Ag4SrGe3 in No. 123 was studied in MACE-MPA-0 (machine-learned potential), where its C44 equals 20.31 GPa, its ν_VRH equals 0.338, its longitudinal sound velocity vl (polycrystalline) equals 3.562 km/s, its isotropic aggregate VS equals 1.763 km/s and its θD^el equals 211.8 K.

Within PET-OMat-S (machine-learned potential), AuRu2Y3 in No. 123 is found to have a C44 of 31.62 GPa, a ν_VRH of 0.332, a longitudinal sound velocity vl (polycrystalline) of 4.088 km/s, an isotropic aggregate VS of 2.049 km/s and a θD^el of 248.5 K.